Computed values

CuFe2Ca3O6 (C2/m)
functional: MS-B86bl
remark: doubtful: it includes the strain energy of another functional's geometry
ΔE_mix vs. P4/mmm CaCuO2 and P4/mmm CaFeO2: -44.81 meV atom⁻¹